DFT results

formula  space group  case  functional  remark  result
TiWS₂Se₂  P3m1  pressure: 1.5 GPa  vdW-DF-cx  -  density of states within about 0.2 eV of the Fermi energy 0.311 states/eV per atom
Ba₃Sn₂O₇ (barium tin oxide)  I4/mmm  -  GGA-PBEsol  doubtful  hole conductivity effective mass (directional harmonic mean) 1.317 m0
Au-Co-Sn compound Au₂CoSn  Fm-3m  -  SevenNet-0 (machine-learned potential)  not the ground state  enthalpy of formation 0.24 eV per atom
Li2GaAlO4  C2/m  -  GGA-PBEsol  -  volume per atom 8.6 Å³/atom